With r2SCAN+rVV10 with HSE06 band edges, we obtain for monoclinic Mg₃P₂O₈(011) on top of tetragonal hafnium oxide (100) an E_v(film) - E_v(substrate) of -0.476 eV and an E_c(film) - E_c(substrate) of 0.464 eV.

Calculations on tetragonal silver indium selenide (110) on top of orthorhombic dicalcium silicate (100) with r2SCAN+rVV10 with HSE06 band edges yield an E_v(film) - E_v(substrate) of 2.49 eV and an E_c(film) - E_c(substrate) of -2.56 eV.

With r2SCAN+rVV10, we obtain for F-43m GaSb(110) on F-43m ErNiSb(110) an interfacial work of separation of 1.94 J/m2, a shortest interfacial contact distance of 2.63 Å and an interface dipole of 0.447 eV.

With r2SCAN+rVV10, we obtain for P63/mmc Zr3Al3C5(0001) on Fm-3m TiN(100), fit 2 an interfacial work of separation of 2.14 J/m2, a shortest interfacial contact distance of 2.07 Å and a ΔΦ (film relative to the substrate) of 1.75 eV.

Calculations on R32 Ni3S2(01-12) on Cmcm KCuO2(010), fit 3 with r2SCAN+rVV10 yield a shortest interfacial contact distance of 1.80 Å and an interface dipole of 2.85 eV.

Measurements on Al on HfO2 find a Schottky barrier for electrons of 2.3 eV (film, Al/HfO2/SiO2/Si stack, internal photoemission). With r2SCAN+rVV10 with HSE06 band edges, we obtain for the cubic aluminum(111)/hafnium oxide (011) [Pbca] interface (remark: this method failed a lab check: a barrier's change between two metals on one substrate) an n-type Schottky barrier height of 1.65 eV and a p-type Schottky barrier height of 4.35 eV.

Calculations on a film of cubic platinum(100) on tetragonal tetrapalladium sulfide (110), lattice match 4 with r2SCAN+rVV10 yield an interfacial work of separation of 3.88 J/m2, a shortest interfacial contact distance of 2.65 Å and a ΔΦ (film relative to the substrate) of 0.989 eV.

Calculations on a film of hexagonal gallium nitride (101̄0) on trigonal calcium metaantimonate (112̄0), lattice match 2 with r2SCAN+rVV10 yield an interfacial work of separation of 2.71 J/m2, a shortest interfacial contact distance of 1.91 Å and an interface dipole of -0.696 eV.